DFT results

tetragonal Co<sub>4</sub>PdPt<sub>4</sub>Ni<sub>4</sub> [I4/m, #87] / r2SCAN / net magnetic moment μ 0.99 μB/atom
Ra2MnF6 [P-3m1] / LAK / largest atomic spin magnetic moment 4.586 μB
RaCa2Sb2 [P-3m1], (11-20) surface, 10.3 Å film / HSE06 / ionisation energy 4.08 eV
tetragonal KReClF<sub>5</sub> [I4mm, #107] / SevenNet-0 (machine-learned potential) / atomic volume 25.6 Å³ per atom
monoclinic Ba<sub>6</sub>PtS<sub>5</sub> [C2/m, #12], neutral missing S atom (site 3 of 3), supercell size: 36 atoms, reference: pure elements / r2SCAN / ΔE<sub>f</sub> 5.05 eV
Ga3Al3Sb2PAs3 [Cm] / PBEsol / atomic volume 24.2 Å³ per atom
orthorhombic HgZn<sub>3</sub>STe<sub>3</sub> [Amm2, #38], (010) surface, 17.0 Å thick / Stillinger-Weber (force field) / specific surface energy 0.58 J/m2
triclinic In<sub>6</sub>P<sub>3</sub>As<sub>2</sub>Sb [P1, #1], neutral Sb-on-P antisite defect (site 3 of 3), supercell size: 36 atoms, reference: pure elements / WC (remark: doubtful: it includes the strain energy of another functional's geometry) / ΔE<sub>f</sub> 0.29 eV
tetragonal TiNi<sub>5</sub>Cu<sub>2</sub> [I4/mmm, #139], (100) surface, 3.6 Å thick / PBEsol / specific surface energy 2.43 J/m2
Ti2W2C3 [C2/m], (110) surface, 8.7 Å film / LDA (remark: doubtful: it includes the strain energy of another functional's geometry) / specific surface energy 3.43 J/m2
trigonal AsTe<sub>2</sub> [P-3m1, #164], (10-11) surface, 15.0 Å thick / PET-OMat-S (machine-learned potential) / specific surface energy 0.23 J/m2
orthorhombic TiHfCN [Pmm2, #25], neutral Ti-on-Hf antisite defect (next to 2 C and 4 N), supercell size: 32 atoms, reference: pure elements / MACE-MPA-0 (machine-learned potential) / ΔE<sub>f</sub> 0.38 eV